{"compound": "H-covered Si0.5Ge0.5(100)-(2×1) in which both atoms of every dimer carry one H each", "system": "reaction Ge-H* + MoCl5 → Ge-MoCl4* + HCl, simulation cell cross-section 1.22 nm²", "method": "r2SCAN+rVV10", "remark": "one random arrangement of the alloy", "length of the new Mo-Ge bond in the product [Å]": 2.57}